Within r2SCAN, magnesium interstitial migration in N1 Ta1 (P-62m) is found to have a QTAIM (Bader) net atomic charge of Mg at the saddle point of 1.54 e, a m_Mg at the TS of 0 Bohr magnetons, a saddle-point relaxation volume of 14.0 Å³, a d_min(Mg-N) at the TS of 2.03 Å and a d_min(Mg-Ta) at the TS of 2.30 Å. Within r2SCAN, a gallium-on-magnesium substitution next to an aluminum-on-magnesium substitution in Mg1 O1 (charge 0) is found to have a Bader atomic charge at a single Mg site (distance to defect centre: 4.5 Å) of 1.68 e and a Bader atomic charge at a single Mg site (distance to defect centre: 5.4 Å) of 1.67 e. Within r2SCAN, borosilicate glass with four B for every 15 Si, containing one interstitial Mg atom (charge +2, mean over cells) (remark: the glass is a bond-switching model) is found to have an atoms-in-molecules charge of Mg in the pre-migration state of 1.79 e, a total magnetic moment in the initial state of migration of 0.0 Bohr magnetons, a NN distance of Mg (initial state, IS, of the migration path) of 2.02 Å and a strain energy of the glass in the initial state of migration of 1.94 eV.